Calculated properties

Q: What does MS0 give for strontium metatantalate (SrTa<sub>2</sub>O<sub>6</sub>) (P-31m)?
A: The calculated band gap is 4.79 eV.
As measured, SrTa2O6 (phase not stated) has a band gap of 4.4 eV (powder).

Q: What does DFT-PBEsol give for CrGa3 (I4/mmm) (on the lattice of CrAl3)?
A: The net magnetic moment is 0.54 μB/atom.

Q: What does WC give for thallium zinc fluoride (Tl<sub>2</sub>ZnF<sub>4</sub>) (I4/mmm)?
A: The calculated band gap is 3.52 eV.

Q: What does HSE06+D3 give for C<sub>4</sub>H<sub>20</sub>Cl<sub>6</sub>Ir<sub>2</sub>O<sub>6</sub> (P-1) (at 2 GPa)?
A: The longest distance from Ir to its first shell of neighbours is 2.614 Å and the change in volume is -8.667 %.

Q: What does DFT-r2SCAN give for intermetallic Au<sub>2</sub>InGa<sub>2</sub> (P6<sub>3</sub>/mmc) (+3% uniaxial strain along [0001]) (remark: doubtful)?
A: The energy relative to the unstrained cell is 6.711 meV/atom.

Q: What does SevenNet-0 (machine-learned potential) give for intermetallic CoNiAl<sub>2</sub> (P4/mmm)?
A: The formation energy is -0.65 eV/atom.

Q: What does DFT-PBEsol give for C6 Cr1 Si4 W1 (P3m1) (+0.8% biaxial strain in the (0001) plane)?
A: The density of states within about 0.4 eV of the Fermi level is 0.263 states/eV per atom, the spin polarisation near the Fermi level is 14.72 %, the largest spin moment on one atom is 1.846 μB, the energy relative to the unstrained cell is 2.032 meV/atom and the mean in-plane stress, positive in tension is 3.957 GPa.

Q: What does AM05 give for calcium nickel oxide (Ca<sub>2</sub>Ni<sub>2</sub>O<sub>5</sub>) (P4/mmm) (+3.6% biaxial strain in the (110) plane)?
A: The density of states within about 0.2 eV of the Fermi level is 0.655 states/eV per atom.

Task: estimate the TM result for Hf3Ti3CoSeS (P-6) (-0.8% biaxial strain in the (0001) plane).
Answer: calculated band gap 0.00 eV

Task: estimate the DFT (LDA) result for magnesium gallium hafnium oxide (MgGa<sub>2</sub>HfO<sub>6</sub>) (R3) (remark: doubtful: it includes the strain energy of another functional's geometry).
Answer: formation energy -2.80 eV/atom

Task: estimate the TM result for Y6ScInN8 (P2/m) (+0.8% uniaxial strain along [100]).
Answer: calculated band gap 0.53 eV

Q: What does DFT-HSE06 give for barium lead oxide (BaPbO<sub>2</sub>) (P4/mmm) (on the lattice of BaCaO2)?
A: The bulk modulus is 119 GPa.

Q: What does DFT-r2SCAN give for cadmium hafnium tin oxide (Cd<sub>4</sub>Hf<sub>3</sub>SnO<sub>12</sub>) (P-1) (-3% uniaxial strain along [001])?
A: The volume is 12.2 Å³/atom.

Task: estimate the DFT-r2SCAN result for zirconium cobalt nickel silicide (Zr<sub>4</sub>Co<sub>3</sub>NiSi<sub>4</sub>) (I-42m) (+1.5% biaxial strain in the (001) plane).
Answer: density of states within about 0.4 eV of the Fermi level 0.787 states/eV per atom, spin polarisation near the Fermi level -48.27 % and largest spin moment on one atom 0.839 μB

Q: What does DFT-PBEsol give for titanium selenide (Ti<sub>3</sub>Se) (Cmcm)?
A: The formation energy is -0.71 eV/atom.

Q: What does PBEsol+SOC give for barium manganese oxide (Ba<sub>2</sub>MnO<sub>3</sub>) (P-3m1) (at 4 GPa)?
A: The largest spin moment on one atom is 4.427 μB and the largest orbital moment on one atom, in size is 0.001 μB.

Task: estimate the DFT-PBEsol result for cubic caesium silver bismuth bromide (+2.4% biaxial strain in the (001) plane).
Answer: volume 36.1 Å³/atom

Q: What does PBEsol+D3(BJ)-ATM give for Na2 S2 Sn1 Te1 (Imm2)?
A: The volume is 30.1 Å³/atom.

Q: What does DFT-r2SCAN give for LaNiO3 (Imma)?
A: The density of states within about 0.2 eV of the Fermi level is 0.287 states/eV per atom.

Task: estimate the DFT-PBEsol result for RhCo3C (Pm-3m) (on the lattice of RhCo3N).
Answer: net magnetic moment 0.90 μB/atom

Q: What does DFT-r2SCAN give for intermetallic Y<sub>4</sub>Zn<sub>3</sub>In (R-3m) (+2% biaxial strain in the (11-20) plane)?
A: The density of states within about 0.2 eV of the Fermi level is 0.757 states/eV per atom, the energy relative to the unstrained cell is 7.268 meV/atom and the mean in-plane stress, positive in tension is 2.437 GPa.

Q: What does PET-OMat-S (machine-learned potential) give for vanadium titanium carbide (V<sub>4</sub>TiC<sub>5</sub>) (R-3m)?
A: The lowest optical phonon at the zone centre (negative if imaginary) is 137.6 cm⁻¹.

Q: What does DFT-r2SCAN give for intermetallic TaCu<sub>3</sub> (Fm-3m)?
A: The density of states within about 0.2 eV of the Fermi level is 0.349 states/eV per atom, the mean Fermi velocity is 4.698 10⁵ m/s, the shear modulus (Hill average) is 52.86 GPa, the Young's modulus (Hill average) is 145.3 GPa and the Poisson's ratio (Hill average) is 0.374.

Task: estimate the PET-OMat-S (machine-learned potential) result for Cd3Be2S5 (Imm2).
Answer: shear modulus (Hill average) 28.28 GPa, Young's modulus (Hill average) 74.08 GPa, Poisson's ratio (Hill average) 0.310, longitudinal speed of sound in a polycrystal 4.987 km/s, transverse speed of sound in a polycrystal 2.618 km/s and elastic Debye temperature 317.2 K